| formula | symmetry | functional | result |
|---|---|---|---|
| Zr$_2$Mo$_2$CN$_3$ | Imm2, orthorhombic | r²SCAN | mean density of states in a window of roughly ±0.2 eV centred on E$_F$ 0.415 states/eV per atom |
| GaAl$_3$P$_3$As | R3m, rhombohedral | r²SCAN | calculated energy gap 1.64 eV |